Computed values

r2SCAN+rVV10 run on rhombohedral Ir4As3Se5 (R3, No. 146) finished: computed E_gap = 0.00 eV
r2SCAN meta-GGA run on rhombohedral CsAlW2O8 (R-3m, No. 166) finished: computed E_gap = 5.12 eV